Within r2SCAN, ordered Hg$_{0.5}$Zn$_{0.5}$Te (R$\bar{3}$m) is found to have a D$_{calc}$ of 8.346 g/cm³, a ⟨d$_{NN}$⟩ of 2.913 Å, a cell parameter a of 4.170 Å and an average nearest-neighbor distance at the 6-coordinate Hg site of 3.062 Å. ordered ZrGe$_{0.5}$Si$_{0.5}$Se$_4$ (Pmmm) was studied in PBEsol, where its D$_{calc}$ equals 5.225 g/cm³, its ⟨d$_{NN}$⟩ equals 2.532 Å, its cell parameter a equals 3.689 Å, its unit cell dimension b equals 8.789 Å, its lattice parameter c equals 8.968 Å and its mean radius of the first coordination shell around the selenium site equals 2.588 Å.